bare Pt(111), surface Pt atom (bonded to 9 Pt, and to Ga of the adsorbate; level with the adsorbate-free surface's top heavy atom; one of 3 alike) beside the adsorbed product of the step GaMe3 → GaMe2* + Me*, coverage 0.94 per nm² by RPBE ΔSCF on r²SCAN+rVV10 geometries (remark: its lab check passed, but had no case like this; the program warned about the relaxation's electronic state; the product may have lower forms) → Pt 4f7/2 core-level binding energy (CLBE, Fermi-level reference, aligned to one measured peak) 70.86 eV, binding energy offset of the platinum 4f7/2 photoemission peak from the substrate's own peak -0.20 eV